Computed values

Formula, Symmetry, Case, Functional, Remark, Formation energy [eV per atom], experimental value
B20 cobalt monosilicide, -, -, SCAN, doubtful: it includes the strain energy of another functional's geometry, -0.52, formation enthalpy = -100.4 kJ/mol (298 K)
silver aluminum disulfide, P3m1, -, r²SCAN, doubtful: it includes the strain energy of another functional's geometry, -0.85, -
HfZrP2ICl, -, two-dimensional structure, r²SCAN, doubtful: it includes the strain energy of another functional's geometry, -1.18, -
ordered Sn0.5Ge0.25Si0.25, C2/m, -, GGA-PBE, -, 0.10, -
CdZnCl2Br2, Cm, -, PBE+D3(BJ), -, -1.13, -
Sr5Al9, R-3m, -, PET-MAD-S 1.6 (machine-learned potential), -, -0.30, -
Zr2Hf2C3N, I4/mmm, -, WC, doubtful: it includes the strain energy of another functional's geometry, -1.36, -
In4Al4P4SbAs3, R3m, -, PET-MAD-S 1.6 (machine-learned potential), -, -0.46, -
LiAgBi2I8, C2/m, -, GGA-PBE, -, -0.67, -
NbSe2, P63/mmc, "sheet, 1 layer", PET-OMAD-S (machine-learned potential), doubtful: it includes the strain energy of another functional's geometry, -0.86, -
VW2, Fmmm, -, GGA-PBEsol, -, -0.07, -
rock-salt barium selenide, -, -, SevenNet-0 (machine-learned potential), -, -2.11, formation enthalpy = -89 kcal/mol (298.15 K)
Ni2InSb, Pmn21, -, RPBE, -, -0.04, -
Sn3Se4S2, P-1, -, SevenNet-0+D3(BJ) (machine-learned potential), -, -0.46, -
MnP2SnS6, C2, -, r²SCAN+rVV10, doubtful: it includes the strain energy of another functional's geometry, -0.57, -
BaSrCa2Nb4O12, I4mm, -, SevenNet-l3i5 (machine-learned potential), -, -2.71, -